DFT results

crystal & symmetry & case & measured & functional & remark & electron affinity [eV] \\
\hline
SiGeC2 & P-4m2 & (100) surface, 7.9 Å film, hydrogen-capped & - & r2SCAN & - & 2.43 \\
In$_4$Te$_2$SeS & Cm & nanosheet, 1-layer & - & HSE06 & doubtful & 3.88 \\
1T-HfSe2 & P-3m1 & sheet, 4 layers & - & LAK & - & 4.95 \\
KNaTe(001) surface & Pnma & 14.1 Å slab & - & PBE & - & 1.75 \\
SiGeO4 & Cmmm & (010) surface, 9.3 Å film & - & HSE06@PBE & - & 5.30 \\
Sn4Se5S3 & Cm & sheet, 2 layers & - & r2SCAN+D3(BJ) & doubtful & 5.25 \\
InScO$_3$(10$\bar{1}$0) surface & P6$_3$/mmc & 9.0 Å slab & - & PBE & - & 4.20 \\
CdSnPAs(11$\bar{2}$0) surface & R3m & 4.2 Å slab & - & PBEsol & - & 4.20 \\
Cu2GeSe3 & Cc & (010) surface, 11.9 Å film & - & r2SCAN+D3(BJ)-ATM & - & 4.59 \\
gamma-indium(III) sulfide & - & nanosheet, 2 monolayers & - & vdW-DF-cx & - & 6.05 \\
TiSi$_3$C$_4$(11$\bar{2}$0) surface & P3m1 & 6.3 Å slab & - & LDA & - & 4.10 \\
SnGe$_3$(11$\bar{2}$0) surface & R3m & slab thickness 8.5 Å, H-passivated & - & PBEsol & - & 3.85 \\
BiSbTe$_3$ & - & nanosheet & - & HSE06@PBE & - & 4.10 \\
InGaAsSb & R3m & (11-20) surface, 8.8 Å film & - & PW91 & - & 4.01 \\
AlBiO3 & R-3 & (11-20) surface, 5.0 Å film & - & PBEsol & - & 3.18 \\
CdZn$_2$Se$_3$(10$\bar{1}$0) surface & P6$_3$mc & 3.5 Å slab & - & r2SCAN & - & 3.42 \\
cadmium iodide (CdI$_2$) & - & S substitutional on I (S$_\text{I}$) in a sheet, with 12.5% sulfur and +1% equibiaxial strain in the sheet plane & - & HSE06 & doubtful & 5.88 \\
lead sesquioxide (Pb$_2$O$_3$) & P2$_1$/c & (010) surface, 8.6 Å slab & - & LDA & - & 4.64 \\
bismuth oxyselenide (Bi$_2$O$_2$Se) & I4/mmm & (101) surface, 7.4 Å slab & - & PBE & - & 2.77 \\
SnGeO4 & - & (001) film, about 8 Å thick ({101} on the underlying tetragonal axes), with S for the outermost O & - & PBEsol & - & 5.77 \\
Pt$_3$TeS$_2$Se$_3$ & - & nanosheet & - & HSE06 & - & 4.13 \\
aluminum arsenide (AlAs) & - & (110) surface, 12.2 Å slab & AlAs (F-43m): electron affinity = 3.5 eV (300 K) & PBE0@PBE & - & 3.79 \\
ScGe$_2$SbS$_5$ & P3m1 & nanosheet, 1-layer & - & optB88-vdW & doubtful & 5.54 \\
antifluorite magnesium germanide(111) surface & Fm$\bar{3}$m & 11.1 Å slab & - & HSE06@PBE & - & 2.57 \\